DFT results

Compound, Symmetry, Method, Result
ZrPt9Ga2, "P4/mmm, no. 123", r2SCAN, "electrons per atom (filled shells, Ga 4p) 2.1; band centre from the Fermi level (filled shells, Ga 4p) -4.98 eV"
LiSb3O8, "P2_1/c, no. 14", r2SCAN, "electrons per atom (filled shells, Sb 5s) 0.7; band centre from the valence band top (filled shells, Sb 5s) -8.51 eV; electrons per atom (filled shells, Sb 5p) 1.1; band centre from the valence band top (filled shells, Sb 5p) -4.99 eV; electrons per atom (filled shells, O 2p) 5.1; band centre from the valence band top (filled shells, O 2p) -2.67 eV"
La2Tc2Br, "P6_3/mmc, no. 194", r²SCAN+rVV10, "electrons per atom (filled shells, La 5d) 2.1; band centre from the Fermi level (filled shells, La 5d) -2.27 eV; electrons per atom (filled shells, La 4f) 0.2; band centre from the Fermi level (filled shells, La 4f) -2.08 eV; electrons per atom (filled shells, Tc 4d) 6.1; band centre from the Fermi level (filled shells, Tc 4d) -2.63 eV"
Ti2MnNi2Al5, P4/mbm, r2SCAN, "electrons per atom (filled shells, Al 3p) 2.5; band centre from the Fermi level (filled shells, Al 3p) -3.83 eV"